DFT results

| compound | case | functional | remark | result |
|---|---|---|---|---|
| metathesis reaction Zn(CH$_{3}$)$_{2}$(g) + SiH$_{3}$N(CH$_{3}$)$_{2}$(g) → Zn(N(CH$_{3}$)$_{2}$)(CH$_{3}$)(g) + SiH$_{3}$CH$_{3}$(g) | - | CCSD(T)//ωB97X-D3(BJ) | not checked against measurements | enthalpy change from reactants to products at 298 K 19.1 kJ/mol |
| gas-phase reaction Rh(iPr-amd)3 + H2 → RhH(iPr-amd)2 + HiPr-amd | iPr-amd: N,N'-diisopropylacetamidinato | ωB97M-V//PBE0-D3(BJ) | not checked against measurements | reaction enthalpy change, ΔH$_{rxn}$ (298 K) 67.4 kJ/mol; reaction free energy at 298 K and 1 bar 25 kJ/mol; reaction free energy at 500 K and 1 bar -3 kJ/mol; reaction free energy at 700 K and 1 bar -29 kJ/mol |
| PtCl2(CO)2 + SiH2 → Pt(SiH2Cl)Cl(CO)2 (insertion, gas phase) | - | ωB97M-V//ωB97X-D3(BJ) | this method missed its lab check on transition metals' reaction enthalpies | enthalpy change from reactants to products at 298 K -349.7 kJ/mol; free enthalpy of reaction Δ$_{r}$G at 100 °C and 1 bar -293.0 kJ/mol; free enthalpy of reaction Δ$_{r}$G at 200 °C and 1 bar -277.1 kJ/mol; free enthalpy of reaction Δ$_{r}$G at 300 °C and 1 bar -261.2 kJ/mol; free enthalpy of reaction Δ$_{r}$G at 400 °C and 1 bar -245.4 kJ/mol |
| gas-phase reaction ZrCl3(NHEt) → ZrCl3(NH2) + C2H4 | - | PBE0-D3(BJ) | not checked against measurements | reaction enthalpy change, ΔH$_{rxn}$ (298 K) 90.4 kJ/mol; ΔrS(298 K, 1 bar) 169 J/(mol K) |
| gas-phase reaction SiF3N(CH3)2 → SiF3N(CH2)(CH3) + H | - | PBE0-D3(BJ) | not checked against measurements | molar enthalpy of reaction at 298 K 378.3 kJ/mol; entropy change of the reaction at 298 K and 1 bar 130 J/(mol K) |
| the gas-phase reaction CH3CH2SH + cyclo[NHSiH2NHSiH2] → CH3CH2SSiH2NHSiH2NH2 | second reactant: a molecular model of a silazane ring of two Si; surface modeled: silicon nitride | ωB97M-V//ωB97X-D3(BJ) | not checked against measurements; a structure keeps a stray imaginary mode | enthalpy change from reactants to products at 298 K -90.8 kJ/mol; free enthalpy of reaction Δ$_{r}$G at 100 °C and 1 bar -35.3 kJ/mol; free enthalpy of reaction Δ$_{r}$G at 200 °C and 1 bar -19.3 kJ/mol; free enthalpy of reaction Δ$_{r}$G at 300 °C and 1 bar -3.3 kJ/mol; free enthalpy of reaction Δ$_{r}$G at 400 °C and 1 bar 12.7 kJ/mol |
| gas-phase reaction Al(iPr-amd)I2 → Al(iPr-amd)I + I | iPr-amd: N,N'-diisopropylacetamidinate | PBE0-D3(BJ) | not checked against measurements | molar enthalpy of reaction at 298 K 358.5 kJ/mol; entropy change of the reaction at 298 K and 1 bar 141 J/(mol K) |
| gas-phase reaction NH3 + Si(OCH3)(OSiH3)3 → Si(OH)(OSiH3)3 + CH3NH2 | second reactant: a molecular model of a methoxy group; surface modeled: silica | PW6B95-D3(BJ)//ωB97X-D3(BJ) | not checked against measurements | enthalpy change from reactants to products at 298 K -7.9 kJ/mol |